compound & space group & theory & result \\
\hline
orthorhombic ZnSb2 & Pna21 & LDA & cell volume per atom 29.8 Å3/atom \\
orthorhombic Hg5S3SeTe & Imm2 & PBEsol & incompressibility 54 GPa \\